Simulation summary

[rev-vdW-DF2] the reaction Al(CH3CH(CH2)CH3)Cl2* → AlCl2* + CH3CH(CH2)CH3* on Al/Ru-terminated RuAl(110): Al–C distance in the transition state, breaking bond = 2.33 Å, magnitude of the TS imaginary frequency with the slab atoms held fixed = 103 cm-1, net Bader charge of the adsorbate at the transition state = 0.08 e, zero-point energy correction to the forward activation energy = -0.01 eV
[rev-vdW-DF2] surface step AlH(CH3)2Cl* → AlH(CH3)Cl* + CH3* on aluminum/copper-terminated η2-CuAl(001), cell axes b < c < a: Al–C distance in the transition state, breaking bond = 2.61 Å, magnitude of the TS imaginary frequency with the slab atoms held fixed = 101 cm-1, net Bader charge of the adsorbate at the transition state = -1.17 e, zero-point energy correction to the forward activation energy = 0.00 eV